First-principles data

With LDA, we obtain for Hf3SeS5 (P31m, trigonal) an effective mass of electrons of 0.50 m_e. With r2SCAN, we obtain for In3AlGa2N6 (Cm, monoclinic) an effective mass of electrons of 0.13 m_e. Calculations on a sheet of WMoO6 (Pmc2_1, orthorhombic) (2 layers) with rev-vdW-DF2 yield an effective mass of electrons of 0.51 m_e. With PBEsol, we obtain for YIn2AlO6 (R3) an effective mass of electrons of 0.30 m_e. With LDA, we obtain for Mg2GeSiN4 (Pc, monoclinic) an effective mass of electrons of 0.31 m_e. Calculations on a sheet of Hf2SnS6 (C2/m, monoclinic) (1 layer) with rev-vdW-DF2 yield an effective mass of electrons of 0.49 m_e. With r²SCAN+D3(BJ), we obtain for a sheet of WSSe (P-3m1, trigonal) (3 layers) an effective mass of electrons of 0.57 m_e. With PBE+D4, we obtain for Bi3SbS4Br4 (Pm) an effective mass of electrons of 0.38 m_e. Calculations on a sheet of CdGeCl6 with PBE yield an effective mass of electrons of 2.75 m_e. With r²SCAN+rVV10, we obtain for BiSbSe2Te (R3m, rhombohedral) an effective mass of electrons of 0.15 m_e. Calculations on BaSrTiZrO6 (Pmmm) with PBE yield an effective mass of electrons of 0.61 m_e. With PBE+D3(BJ), we obtain for a sheet of SnGeSe3S an effective mass of electrons of 0.36 m_e. With LDA, we obtain for InGaSSe (P63mc) an effective mass of electrons of 0.11 m_e. With revPBE, we obtain for InAl4Sb5 (R3m) an effective mass of electrons of 0.07 m_e. With r2SCAN, we obtain for Al2PAs (R3m, rhombohedral) an effective mass of electrons of 0.32 m_e. Calculations on a sheet of ScSb3Se2Te4 (Pm, monoclinic) (1 layer) with PBE+D3(BJ) yield an effective mass of electrons of 0.15 m_e. With LDA, we obtain for ScLaBiFeO6 (R3) (remark: not the ground state; doubtful) an effective mass of electrons of 2.67 m_e. With PBE, we obtain for MgSiO3 (C2/m, monoclinic) an effective mass of electrons of 0.42 m_e. Calculations on Mg3ZnSi4O12 (C2, monoclinic) with PBE+D3(BJ) yield an effective mass of electrons of 0.44 m_e. Calculations on a sheet of Cu2SO4 (Fddd) (2 layers) with vdW-DF2 yield an effective mass of electrons of 0.65 m_e. Calculations on Cd6Mg5HgS6Te6 (P31m, trigonal) with PBEsol+D3(BJ) yield an effective mass of electrons of 0.12 m_e. With PBEsol, we obtain for BaSrTiPbO6 (Cm) an effective mass of electrons of 0.40 m_e. Calculations on ScInO3 (R3c, rhombohedral) with PBEsol yield an effective mass of electrons of 0.39 m_e. With PBE+D3(BJ), we obtain for a sheet of tetradymite-type Bi2Se2Te (3 layers) an effective mass of electrons of 0.09 m_e. Calculations on MgSc4In2HfO12 (C2, monoclinic) with PBE yield an effective mass of electrons of 0.51 m_e. With rSCAN, we obtain for a sheet of YCl3 (C2/m) (1 layer) an effective mass of electrons of 1.70 m_e. Calculations on AlGa7P2As6 (Cm) with PBE yield an effective mass of electrons of 0.07 m_e. With PBE, we obtain for K5Ca2P3 (I4/mmm, tetragonal) an effective mass of electrons of 0.20 m_e. Calculations on SrCaZn4P4 (C2/m) with PBEsol (remark: doubtful) yield an effective mass of electrons of 0.32 m_e. Calculations on Sr4Hf3ZrO12 (P4/m, tetragonal) with PBE yield an effective mass of electrons of 0.65 m_e. Calculations on Rb5Ca2As3 (I4/mmm, tetragonal) with r2SCAN yield an effective mass of electrons of 0.19 m_e. With LDA+SOC, we obtain for Bi2BrI5 (Cm) an effective mass of electrons of 0.30 m_e.